DFT results

GGA-PBEsol predicts that the (11-20) surface of δ′-NbN [P63/mmc] (9.0 Å film) (remark: doubtful: it includes the strain energy of another functional's geometry) has a γ_surf of 2.84 J m-2.

SevenNet-l3i5 (machine-learned potential) gives a (10-10)-oriented Mo3CrN4 surface [P-3m1] (9.7 Å thick film) a γ_surf of 1.84 J m-2.

MACE-MPA-0 (machine-learned potential) gives a (100)-oriented LiMnAs surface [P4/nmm] (5.7 Å thick film) (remark: not the ground state) a γ_surf of 0.62 J m-2.

SCAN gives the (11-20) surface of Sc3AlN4 [R-3m] (7.8 Å film) (remark: doubtful: it includes the strain energy of another functional's geometry) a γ_surf of 2.94 J m-2.

r²SCAN gives a (001)-oriented ordered Hf0.5Ti0.5Si2 surface [C2/m] (21.7 Å thick film) (remark: doubtful: it includes the strain energy of another functional's geometry) a γ_surf of 1.58 J m-2.

LDA predicts that a (11-20)-oriented ordered In0.5Ga0.5Sb surface [P3m1] (8.9 Å thick film) has a γ_surf of 0.50 J m-2.

MEAM (force field) gives a (110)-oriented PtCu3 surface [Pmmm] (4.3 Å thick film) a γ_surf of 1.41 J m-2.

LDA predicts that a (110)-oriented HfTi2 surface [C2/m] (11.5 Å thick film) has a γ_surf of 2.20 J m-2.

PET-MAD-S 1.6 (machine-learned potential) gives a (11-20)-oriented Cd3HgSeTe3 surface [R3m] (11.3 Å thick film) a γ_surf of 0.25 J m-2.

GGA-PBE gives a (100)-oriented NbNiAl2 surface [I-4m2] (7.5 Å thick film) (remark: doubtful: it includes the strain energy of another functional's geometry) a γ_surf of 1.83 J m-2.

GGA-PBEsol gives a (110)-oriented ordered Mg0.75Zn0.25O surface [P4/mmm] (8.5 Å thick film) a γ_surf of 0.94 J m-2.

GGA-PBE predicts that a (100)-oriented rutile TiO2 surface [P42/mnm] (4.6 Å thick film) (remark: doubtful: it includes the strain energy of another functional's geometry) has a γ_surf of 0.64 J m-2. In experiments on TiO2 (rutile, P42/mnm), the mean surface energy is 2.2 J/m² (anhydrous surface).